Calculated properties

At the r2SCAN on HSE06 geometries level, a phosphorus-for-aluminum substitution in α-aluminum oxide (charge -1, spin 1/2, about C3 symmetry, nucleus: Al with 6 O at 1.87 to 1.98 Å, 3.18 Å from the atom with the most spin) shows a ²⁷Al quadrupolar coupling constant of 2.28 MHz and a spin density integrated over the atom's Voronoi cell of 0.008 electrons.